Calculated properties

Q: What does r²SCANh give for Bi<sub>4</sub>PbSi<sub>5</sub>O<sub>18</sub> [Pm, monoclinic]?
A: The E<sub>form</sub> is -2.18 eV atom⁻¹.

Q: What does r²SCAN+rVV10 give for NbSn<sub>8</sub>Pb<sub>23</sub>Te<sub>32</sub> [Cm, monoclinic]?
A: The E<sub>form</sub> is -0.41 eV atom⁻¹.

Q: What does r²SCAN+rVV10 give for ScGa7N8 [Cm]?
A: The E<sub>form</sub> is -0.83 eV atom⁻¹.

Task: estimate the r²SCAN+rVV10 result for SnAl<sub>2</sub>O<sub>5</sub> [Cmcm, orthorhombic].
Answer: E<sub>form</sub> -2.73 eV atom⁻¹

Task: estimate the DFT-r2SCAN result for CaPtSi3 [I4mm].
Answer: E<sub>form</sub> -0.68 eV atom⁻¹

Task: estimate the DFT-r2SCAN result for Mo<sub>12</sub>WSc<sub>7</sub>O<sub>48</sub> [P1, triclinic].
Answer: E<sub>form</sub> -2.58 eV atom⁻¹

Q: What does r²SCAN+rVV10 give for CuTlTe [P4/nmm, tetragonal]?
A: The E<sub>form</sub> is -0.15 eV atom⁻¹.

Task: estimate the DFT-r2SCAN result for CoFeSb<sub>4</sub> [P2/m, monoclinic].
Answer: E<sub>form</sub> 0.00 eV atom⁻¹

Task: estimate the DFT-r2SCAN result for Ga<sub>2</sub>Ca<sub>2</sub>O<sub>5</sub> [Ima2, orthorhombic].
Answer: E<sub>form</sub> -2.63 eV atom⁻¹

Q: What does r²SCANh give for MnLaSbO<sub>6</sub> [P312, trigonal]?
A: The E<sub>form</sub> is -2.41 eV atom⁻¹.

Task: estimate the r²SCAN+rVV10 result for SnCu<sub>2</sub>SeS<sub>2</sub> [Imm2, orthorhombic].
Answer: E<sub>form</sub> -0.40 eV atom⁻¹

Q: What does DFT-r2SCAN give for Mo26Ag [Im-3m] (no spin)?
A: The E<sub>form</sub> is 0.08 eV atom⁻¹.

Task: estimate the DFT-r2SCAN result for orthorhombic CoTe2 [Pnnm].
Answer: E<sub>form</sub> -0.17 eV atom⁻¹
When it is measured, the formation enthalpy is -19.5 kcal/mol, or -0.282 eV/atom (measured at 603-723 K, corrected to 298 K with estimated heat capacity change, emf cell).

Task: estimate the DFT-r2SCAN result for LaCu3 [P63/mmc].
Answer: E<sub>form</sub> -0.08 eV atom⁻¹

Task: estimate the r²SCAN+rVV10 result for Cd<sub>2</sub>Te<sub>3</sub>O<sub>9</sub> [P2<sub>1</sub>/c, monoclinic].
Answer: E<sub>form</sub> -1.25 eV atom⁻¹

Task: estimate the DFT-r2SCAN result for Hf2ReGa [P4/mmm].
Answer: E<sub>form</sub> -0.52 eV atom⁻¹

Q: What does r²SCAN+U give for eta-Mn3N2 [I4/mmm]?
A: The E<sub>form</sub> is -0.35 eV atom⁻¹.
Measurements on it find a formation enthalpy of -191.63 kJ/mol (298 K).

Task: estimate the DFT-r2SCAN result for NiSrTeO<sub>6</sub> [P312, trigonal].
Answer: E<sub>form</sub> -1.65 eV atom⁻¹

Q: What does DFT-r2SCAN give for NiScCa [Cmcm, orthorhombic]?
A: The E<sub>form</sub> is -0.23 eV atom⁻¹.

Q: What does DFT-r2SCAN give for RuNa<sub>4</sub>O<sub>4</sub> [I4/m, tetragonal]?
A: The E<sub>form</sub> is -1.45 eV atom⁻¹.

Q: What does r²SCAN+rVV10 give for Sr<sub>2</sub>MgB<sub>2</sub>O<sub>6</sub> [C2/m, monoclinic]?
A: The E<sub>form</sub> is -3.11 eV atom⁻¹.

Task: estimate the DFT-r2SCAN result for La<sub>6</sub>Ge<sub>3</sub>N<sub>2</sub> [I4/mmm, tetragonal].
Answer: E<sub>form</sub> -1.14 eV atom⁻¹

Task: estimate the r²SCAN+rVV10 result for Ge<sub>3</sub>TeS<sub>2</sub> [C2/m, monoclinic].
Answer: E<sub>form</sub> -0.19 eV atom⁻¹

Task: estimate the DFT-r2SCAN result for Ba<sub>5</sub>Sb<sub>2</sub>O<sub>2</sub> [P4/mmm, tetragonal].
Answer: E<sub>form</sub> -1.97 eV atom⁻¹